Calculated properties

At the transition-state theory with Eckart tunneling on CCSD(T)//ωB97X-D3(BJ) level, the gas-phase proton-transfer reaction MoCl₄F + HF → MoCl₃F₂ + HCl (remark: the same calculation in ωB97M-V missed its lab check on rates; its basis overbinds saddles with such heavy atoms, so the barrier is probably too low) shows a log10 k at 100 °C (high-pressure limit, k in cm³ molecule⁻¹ s⁻¹) of -16.0, a log10 k at 200 °C (high-pressure limit, k in cm³ molecule⁻¹ s⁻¹) of -15.4, a log10 k at 300 °C (high-pressure limit, k in cm³ molecule⁻¹ s⁻¹) of -15.0 and a log10 k at 400 °C (high-pressure limit, k in cm³ molecule⁻¹ s⁻¹) of -14.6.
At the transition-state theory on r2SCAN+rVV10 level, the etch step (*N)2(*NH)SiF + H2O(g) → (*N)(*NH)SiF(OH) + *NH (H2O breaking the Si-N back bond (to *N)) on a-Si₃N₄ slab carrying 4.3 F and 4.3 NH per nm² of surface (at the Si that starts bonded to F at 1.59, N at 1.69, N at 1.80 and N at 1.84 Å, whose 1.84 Å bond breaks, 1.16 nm² cell) (remark: this method missed its lab check on barriers; its edge-sharing tetrahedra may be unusually reactive; one patch of a glass that a learned potential made; one site of one small amorphous model; the surface is metastable, as it has a lower form) shows a log₁₀[r(1 Torr, 25 °C)/s⁻¹] for reaction from the gas phase (r per free site) of -10.8, a log₁₀[r(1 Torr, 250 °C)/s⁻¹] for reaction from the gas phase (r per free site) of -5.5, a log₁₀[r(1 Torr, 600 °C)/s⁻¹] for reaction from the gas phase (r per free site) of -2.5, a log10 of the rate constant in s⁻¹ for reaction from the adsorbed state at 25 °C of -10.0, a log10 of the rate constant in s⁻¹ for reaction from the adsorbed state at 250 °C of -0.6 and a log10 of the rate constant in s⁻¹ for reaction from the adsorbed state at 600 °C of 4.4.
At the RPBE level, grain-boundary diffusion of O along the (11-21)[1-100] symmetric tilt boundary of hcp Ti (remark: the same calculation in r2SCAN missed its lab check) shows an interstitial O E_m ∥ [1-100] of 2.14 eV and an interstitial O E_m ∥ [11-2-6] of 2.14 eV.
According to rev-vdW-DF2, an ordered monolayer of the amine C6H7N (R-NH2 → RNH2*, R = phenyl) on pristine Ru(10-10) (3.49 molecules per nm², 2 per cell) (remark: a ring has leant over, and binds through its carbons) has a mean molecule–substrate bond count of 3 per molecule, a mean bond length between adsorbate N and surface Ru of 2.23 angstrom and a mean bond length between adsorbate C and surface Ru of 2.31 angstrom.
According to RPBE, a Si dangling bond (backed by one Ge, one O and one Si) near the interface of HfO2/SiO2 on Si0.5Ge0.5(001) strained to Si (0.7 Å into the Si0.5Ge0.5 from interface 1, the upper (001) face of Si0.5Ge0.5 against SiO2, total charge 0, reaction: among the atoms of Si• + H2S, a step that breaks Ge-Si, Hf-S and S-H and forms Si-H and Si-S) (remark: one path at one site in one model; a more direct path may be much lower; not checked against measurements) has a transition-state energy relative to the isolated neutral dangling bond and gas-phase H₂S of 1.85 eV.
At the r2SCAN level, C on O's site near the interface of amorphous Al2O3 on amorphous InGaZn4O7 (0.3 Å into the amorphous Al2O3 from interface 1) (remark: one site in one model; includes a wider rearrangement of the stack; the same calculation in HSE06 missed its lab check) shows an E_t − E_v (+4/+2), a-InGaZn₄O₇ of 1.11 eV.
According to optB86b-vdW on r2SCAN geometries, Li diffusing by the vacancy mechanism in Mo₃Al (space group Pm-3n, #223) (on Mo's site, paired with a vacancy of Mo) (remark: not checked against measurements; an upper bound; activation energies built on it missed their lab check) has a diffusion barrier along [010] of 3.26 eV, an upper bound on the migration barrier for three-dimensional diffusion of 3.43 eV and a highest saddle-point energy for solute jumps, relative to the most stable solute–vacancy pair of 1.70 eV.
According to PBEsol on rescaled r2SCAN geometries, Br at a vacancy trap on the Ni sublattice of Ni₂Al₃ (space group P-3m1, #164) (Br next to 7 Al, including the vacancy's formation, Br taken from Br2 gas, removed Ni referred to the pure element) (remark: not checked against measurements) has a solution energy without ZPE correction of 3.57 eV and a heat of solution with the ZPE correction calculated in r2SCAN of 3.59 eV.
At the PBEsol level, ZrO₂ with the monoclinic P21/c structure, Sc acceptors on 12.5% of the cation sublattice, O-site vacancies (3.12%) providing charge compensation (clamped to the polar phase's (001) plane at 0% biaxial strain, in its own lowest orientation, one quasi-random Zr28Sc4O62 cell) (remark: not checked against measurements) shows a calculated band gap (counting any defect levels) of 3.51 eV.
According to r2SCAN, Zn at the Σ7 (321)[-111] symmetric tilt grain boundary in fcc Rh (substituting for Rh 1.4 Å from the boundary plane, one solute atom per 0.81 nm²) (remark: this method missed its lab check) has a ΔE_seg (bulk Rh substitutional reference, negative = exothermic segregation) of -0.04 eV.
According to ωB97M-V/SMD//B3LYP-D4, the first transition state in the aqueous cleavage of the Ti-O bond of TiF3-OSi(OH)3 (a cluster model of a silicate of Ti) by HF2⁻ (3 further explicit waters, etchant at 1 mol/L, a path on which the metal first binds the new group; at this point: Ti-F forms and H transfer) has a Wiberg bond order between the central Ti and the leaving O of 0.93, an IAO partial charge of the central Ti of 1.65 e, a leaving O atom charge (IAO) of -0.88 e and a Wiberg bond order (WBO) of the forming titanium–fluorine bond of 0.06.
According to DD-r2SCAN, Ag on Ga's site in CuAu-I ordered InGaAs2 (space group P-4m2) (net spin 1 μB at charge -1 and 0 μB at charge -2) (remark: such values missed their lab check) has an E(q = -1, R_eq of q = -2) − E(q = -1, R_eq of q = -1) of 0.08 eV, a S_HR in charge state -1, from the geometry of charge state -2 of 6.5, an energy of the effective phonon mode at charge -1, 1D configuration coordinate for the -1/-2 transition of 11 meV, an E(q = -2, R_eq of q = -1) − E(q = -2, R_eq of q = -2) of 0.09 eV, a S_HR in charge state -2, from the geometry of charge state -1 of 6.8 and an energy of the effective phonon mode at charge -2, 1D configuration coordinate for the -1/-2 transition of 11 meV.